* Ir2Co3 (I4/mmm): DFT (r2SCAN) (remark: doubtful: it includes the strain energy of another functional's geometry) formation enthalpy 0.09 eV per atom
* Nb10CuAg (Cmmm), superlattice with a 1 + 1 repeat: DFT (LDA) (remark: doubtful: it includes the strain energy of another functional's geometry) formation enthalpy 0.11 eV per atom
* Zn2Hg4TeSSe4 (Cm), 2 + 2 superlattice: DFT (r2SCAN) formation enthalpy -0.40 eV per atom
* HfSc2Cu (P4/mmm): DFT-PBEsol formation enthalpy -0.11 eV per atom
* Nb2Co2SiGe (Pmc21), 4 + 4 superlattice: MACE-MPA-0 (machine-learned potential) formation enthalpy -0.60 eV per atom
* aluminium diboride (AlB2) (P6/mmm): DFT-PBEsol formation enthalpy -0.07 eV per atom [observed: formation enthalpy = -16 kcal/mol, or -0.231 eV/atom (298 K)]
* Ca2MgH6 (P-3m1): hybrid DFT (HSE06) formation enthalpy -0.44 eV per atom
* NaInAs (C2/m): DFT-PBEsol formation enthalpy -0.32 eV per atom
* TiNbPd4Al2 (P-6m2), 1 + 1 superlattice: DFT (r2SCAN) formation enthalpy -0.61 eV per atom
* Sc2CuAl3 (P3m1): RPA@r2SCAN formation enthalpy -0.43 eV per atom
* AgAuAl2S4 (P3m1), superlattice with a 3 + 3 repeat: DFT-PBEsol formation enthalpy -0.67 eV per atom
* Rb2SrCaP2 (P-4m2): DFT (LDA) (remark: doubtful: it includes the strain energy of another functional's geometry) formation enthalpy -0.77 eV per atom